Task: estimate the DFT-HSE06 result for InAl6P7 (#119).
Answer: theoretical largest energy gap near the Fermi level 2.190 eV and theoretical energy separation between the highest filled and lowest empty states 2.190 eV

Task: estimate the HISS result for the Fe_i^{×} defect in ZnFePO5 (#2) (32-atom supercell) (remark: doubtful).
Answer: theoretical largest energy gap near the Fermi level 0.827 eV